According to MACE-MPA-0 (machine-learned potential), NbZrHf2O8 (Cmmm, #65) has a bulk modulus B0 of 204 GPa.

According to rSCAN, Au (Fm-3m) has a bulk modulus B0 of 156 GPa. Experimentally, it has a bulk modulus of 173.2 GPa (298 K, isothermal).

According to MACE-MPA-0 (machine-learned potential), B2 RuTi (Pm-3m, #221) has a bulk modulus B0 of 232 GPa.

At the PBE level, In2PN (P-4m2) shows a bulk modulus B0 of 82 GPa.

According to LDA, PbGe3 (P-4m2, #115) (on the lattice of SnGe3) has a bulk modulus B0 of 67 GPa.

According to PBE, NiSi2 (Fm-3m, #225) has a bulk modulus B0 of 145 GPa.

According to SevenNet-0 (machine-learned potential), Sr2BiNbO6 (Amm2) has a bulk modulus B0 of 39 GPa.

At the CHGNet 0.3.0 (machine-learned potential) level, MnTe (Fm-3m, #225) shows a bulk modulus B0 of 32 GPa. Measurements on MnTe (P63/mmc) find a bulk modulus of 54 GPa.

At the GFN1-xTB (tight binding) level, SnSi2 (P-3m1) shows a bulk modulus B0 of 67 GPa.

At the PBE level, S (P3121, #152) (remark: doubtful: it relaxed to a cell whose proportions differ from the given one's by over 8%) shows a bulk modulus B0 of 8 GPa. When S (orthorhombic, Fddd) is measured, the bulk modulus is 7.7 GPa.

At the PET-OMAD-S (machine-learned potential) level, Ta3Nb3Ge2 (R32) shows a bulk modulus B0 of 170 GPa.

At the PET-MAD-S 1.6 (machine-learned potential) level, Al6GaInN8 (Pm, #6) shows a bulk modulus B0 of 190 GPa.